According to r2SCAN+D3(BJ)-ATM, tetragonal MgPt5Al2 [I4/mmm] has an average DOS within approximately ±0.2 eV of the Fermi level of 0.292 states/eV per atom.
At the DFT-PBEsol level, a (001) film of TaNb2 (about 10 Å thick, with Ni for the outermost Nb) shows an average DOS within approximately ±0.2 eV of the Fermi level of 1.178 states/eV per atom.
At the DFT-r2SCAN level, a (10-10)-oriented surface of hexagonal TiCu3Al2 [P6_3/mmc] (3.5 Å thick film) shows an average DOS within approximately ±0.2 eV of the Fermi level of 0.735 states/eV per atom.
According to DFT (LDA), the (11-20) surface of BaMgAuAg [R3m] (9.5 Å film) has an average DOS within approximately ±0.2 eV of the Fermi level of 0.503 states/eV per atom.
At the HSE12s level, a (100)-oriented surface of monoclinic RhPt8Pd2 [C2/m] (20.3 Å thick film) shows an average DOS within approximately ±0.2 eV of the Fermi level of 1.096 states/eV per atom.
According to r2SCAN+SOC, a (110)-oriented surface of fluorite PaO2 (5.7 Å thick film) has an average DOS within approximately ±0.2 eV of the Fermi level of 1.207 states/eV per atom.
At the r2SCAN+SOC level, a (001)-oriented surface of tetragonal Y2Sb [P4/nmm] (8.4 Å thick film) shows an average DOS within approximately ±0.2 eV of the Fermi level of 0.849 states/eV per atom.
At the DFT-r2SCAN level, a (100)-oriented surface of tetragonal TaNbIn [I4mm] (8.7 Å thick film) shows an average DOS within approximately ±0.2 eV of the Fermi level of 1.028 states/eV per atom.
At the WC level, NbMo [Pm-3m] shows an average DOS within approximately ±0.2 eV of the Fermi level of 0.577 states/eV per atom and an average band velocity magnitude at E_F of 8.518 10⁵ m/s.
According to DFT-PBEsol, a (10-11)-oriented surface of rhombohedral Nb4VSn2 [R-3m] (8.0 Å thick film) has an average DOS within approximately ±0.2 eV of the Fermi level of 0.953 states/eV per atom and a highest spin magnetic moment among all atomic sites of 0.000 Bohr magnetons.
At the rVV10 level, a 2D form of orthorhombic TaMoSe4 [Pmma] (layer count 3) shows an average DOS within approximately ±0.2 eV of the Fermi level of 0.615 states/eV per atom.
According to DFT-HSE06, a (100)-oriented surface of tetragonal PtPb2 [I4/mcm] (7.0 Å thick film) (remark: doubtful) has an average DOS within approximately ±0.2 eV of the Fermi level of 0.311 states/eV per atom.